DFT-LDA gives a CaZn2AlSi(100) slab [Imm2] (12.0 Å thick film) a vacuum work function of 4.0 eV.